{"formula": "film of Ni₂Si(001) [Pnma] on SrBi₂O₄(100) [C2/m]", "xc": "r2SCAN+rVV10", "remark": "this method failed a lab check: work of separation", "work of interfacial separation [J m⁻²]": 1.13}
{"formula": "Cmc21 MoP2(010) on P42/mnm MgF2(110)", "xc": "r2SCAN+rVV10", "shortest nearest-neighbor distance across the interface [angstrom]": 2.75, "interfacial dipole [eV]": -0.137}